Task: estimate the AMSET without the carriers' screening of phonons (r2SCAN's bands fitted to HSE06's, with spin-orbit coupling) result for MgSnP2 (I-42d).
Answer: AMSET-calculated electron mobility μe at 900 K 57 cm2/V·s, n-type PF_max at 900 K calculated with AMSET 40.4 μW/(cm K²), n-type Seebeck coefficient S (10¹⁹ cm⁻³, 900 K, AMSET) -385 μV K⁻¹, maximum figure of merit zT under electron doping at 900 K using an assumed lattice thermal conductivity 1.15, AMSET-calculated n-type mobility at 900 K along the axis with the second-highest mobility 57 cm2/V·s and inverse electron lifetime due to polar phonons in the impurity-free crystal at 900 K 78.9 per ps

Q: What does AMSET without the carriers' screening of phonons (r2SCAN's bands fitted to HSE06's, with spin-orbit coupling) give for CaV2O6 (calcium metavanadate) (Pbcn, orthorhombic)?
A: The AMSET-calculated electron mobility μe at 900 K is 0.0 cm2/V·s, the n-type PF_max at 900 K calculated with AMSET is 1.5 μW/(cm K²), the n-type Seebeck coefficient S (10¹⁹ cm⁻³, 900 K, AMSET) is -596 μV K⁻¹, the maximum figure of merit zT under electron doping at 900 K using an assumed lattice thermal conductivity is 0.13, the AMSET-calculated n-type mobility at 900 K along the axis with the second-highest mobility is 0.0 cm2/V·s and the inverse electron lifetime due to polar phonons in the impurity-free crystal at 900 K is 942.0 per ps.

Q: What does AMSET without the carriers' screening of phonons (r2SCAN's bands fitted to HSE06's, with spin-orbit coupling) give for scheelite-type BaWO4 (I41/a)?
A: The AMSET-calculated electron mobility μe at 900 K is 0.0 cm2/V·s, the n-type PF_max at 900 K calculated with AMSET is 1.5 μW/(cm K²), the n-type Seebeck coefficient S (10¹⁹ cm⁻³, 900 K, AMSET) is -613 μV K⁻¹, the maximum figure of merit zT under electron doping at 900 K using an assumed lattice thermal conductivity is 0.13, the AMSET-calculated n-type mobility at 900 K along the axis with the second-highest mobility is 0.0 cm2/V·s and the inverse electron lifetime due to polar phonons in the impurity-free crystal at 900 K is 1497.3 per ps.

Task: estimate the AMSET without the carriers' screening of phonons (r2SCAN's bands fitted to HSE06's, with spin-orbit coupling) result for La3CuGeSe7 (P6_3, hexagonal).
Answer: AMSET-calculated electron mobility μe at 900 K 5 cm2/V·s, n-type PF_max at 900 K calculated with AMSET 5.2 μW/(cm K²), n-type Seebeck coefficient S (10¹⁹ cm⁻³, 900 K, AMSET) -456 μV K⁻¹, maximum figure of merit zT under electron doping at 900 K using an assumed lattice thermal conductivity 0.40, AMSET-calculated n-type mobility at 900 K along the axis with the second-highest mobility 3 cm2/V·s and inverse electron lifetime due to polar phonons in the impurity-free crystal at 900 K 381.9 per ps

Task: estimate the AMSET without the carriers' screening of phonons (r2SCAN's bands fitted to HSE06's, with spin-orbit coupling) result for MgCdZn2O4 (Pc, monoclinic) (temperature: 900, bands: hse06, carriers: electrons, doping: 19).
Answer: AMSET-calculated electron mobility μe at 900 K 21 cm2/V·s, AMSET-calculated n-type mobility at 900 K along the axis with the second-highest mobility 21 cm2/V·s, Fröhlich scattering fraction for electrons in the impurity-free crystal at 900 K 92 %, inverse electron lifetime due to polar phonons in the impurity-free crystal at 900 K 255.0 per ps, electron drift mobility μ computed using AMSET at a carrier density of 10¹⁹ cm⁻³ and 900 K 18 cm2/V·s and n-type electrical conductivity from AMSET at a carrier density of 10¹⁹ cm⁻³ and T = 900 K 29 S/cm

Q: What does AMSET without the carriers' screening of phonons (r2SCAN's bands fitted to HSE06's, with spin-orbit coupling) give for PbZrO4 (I4_1/a, tetragonal)?
A: The AMSET-calculated electron mobility μe at 900 K is 6 cm2/V·s, the n-type PF_max at 900 K calculated with AMSET is 2.3 μW/(cm K²), the n-type Seebeck coefficient S (10¹⁹ cm⁻³, 900 K, AMSET) is -334 μV K⁻¹, the maximum figure of merit zT under electron doping at 900 K using an assumed lattice thermal conductivity is 0.18, the AMSET-calculated n-type mobility at 900 K along the axis with the second-highest mobility is 7 cm2/V·s and the inverse electron lifetime due to polar phonons in the impurity-free crystal at 900 K is 544.1 per ps.

Q: What does AMSET without the carriers' screening of phonons (r2SCAN's bands fitted to HSE06's, with spin-orbit coupling) give for Cs2P2S6 (Immm)?
A: The AMSET-calculated electron mobility μe at 900 K is 1 cm2/V·s, the n-type PF_max at 900 K calculated with AMSET is 1.7 μW/(cm K²), the n-type Seebeck coefficient S (10¹⁹ cm⁻³, 900 K, AMSET) is -515 μV K⁻¹, the maximum figure of merit zT under electron doping at 900 K using an assumed lattice thermal conductivity is 0.15, the AMSET-calculated n-type mobility at 900 K along the axis with the second-highest mobility is 1 cm2/V·s and the inverse electron lifetime due to polar phonons in the impurity-free crystal at 900 K is 976.0 per ps.

Q: What does AMSET without the carriers' screening of phonons (r2SCAN's bands fitted to HSE06's, with spin-orbit coupling) give for NaInS2 (R-3m, rhombohedral)?
A: The AMSET-calculated electron mobility μe at 900 K is 10 cm2/V·s, the n-type PF_max at 900 K calculated with AMSET is 10.1 μW/(cm K²), the n-type Seebeck coefficient S (10¹⁹ cm⁻³, 900 K, AMSET) is -422 μV K⁻¹, the maximum figure of merit zT under electron doping at 900 K using an assumed lattice thermal conductivity is 0.58, the AMSET-calculated n-type mobility at 900 K along the axis with the second-highest mobility is 11 cm2/V·s and the inverse electron lifetime due to polar phonons in the impurity-free crystal at 900 K is 395.6 per ps.

Q: What does AMSET without the carriers' screening of phonons (r2SCAN's bands fitted to HSE06's, with spin-orbit coupling) give for Cu2MgBr4 (I-42m, tetragonal)?
A: The AMSET-calculated electron mobility μe at 900 K is 16 cm2/V·s, the n-type Seebeck coefficient S (10¹⁹ cm⁻³, 900 K, AMSET) is -291 μV K⁻¹, the AMSET-calculated n-type mobility at 900 K along the axis with the second-highest mobility is 16 cm2/V·s, the inverse electron lifetime due to polar phonons in the impurity-free crystal at 900 K is 317.1 per ps, the Fröhlich scattering fraction for electrons in the impurity-free crystal at 900 K is 94 % and the n-type electrical conductivity from AMSET at a carrier density of 10¹⁹ cm⁻³ and T = 900 K is 23 S/cm.

Task: estimate the AMSET without the carriers' screening of phonons (r2SCAN's bands fitted to HSE06's, with spin-orbit coupling) result for Cu2InAlS4 (I-4, tetragonal).
Answer: AMSET-calculated electron mobility μe at 900 K 60 cm2/V·s, n-type PF_max at 900 K calculated with AMSET 6.2 μW/(cm K²), n-type Seebeck coefficient S (10¹⁹ cm⁻³, 900 K, AMSET) -253 μV K⁻¹, maximum figure of merit zT under electron doping at 900 K using an assumed lattice thermal conductivity 0.43, AMSET-calculated n-type mobility at 900 K along the axis with the second-highest mobility 62 cm2/V·s and inverse electron lifetime due to polar phonons in the impurity-free crystal at 900 K 100.3 per ps

Q: What does AMSET without the carriers' screening of phonons (r2SCAN's bands fitted to HSE06's, with spin-orbit coupling) give for Y3AlS6 (Cmc2_1, orthorhombic)?
A: The AMSET-calculated electron mobility μe at 900 K is 3 cm2/V·s, the n-type PF_max at 900 K calculated with AMSET is 4.7 μW/(cm K²), the n-type Seebeck coefficient S (10¹⁹ cm⁻³, 900 K, AMSET) is -485 μV K⁻¹, the maximum figure of merit zT under electron doping at 900 K using an assumed lattice thermal conductivity is 0.36, the AMSET-calculated n-type mobility at 900 K along the axis with the second-highest mobility is 1 cm2/V·s and the inverse electron lifetime due to polar phonons in the impurity-free crystal at 900 K is 534.1 per ps.

Task: estimate the AMSET without the carriers' screening of phonons (r2SCAN's bands fitted to HSE06's, with spin-orbit coupling) result for La3CuSiSe7 (P6_3, hexagonal).
Answer: AMSET-calculated electron mobility μe at 900 K 5 cm2/V·s, n-type PF_max at 900 K calculated with AMSET 4.5 μW/(cm K²), n-type Seebeck coefficient S (10¹⁹ cm⁻³, 900 K, AMSET) -432 μV K⁻¹, maximum figure of merit zT under electron doping at 900 K using an assumed lattice thermal conductivity 0.34, AMSET-calculated n-type mobility at 900 K along the axis with the second-highest mobility 3 cm2/V·s and inverse electron lifetime due to polar phonons in the impurity-free crystal at 900 K 400.4 per ps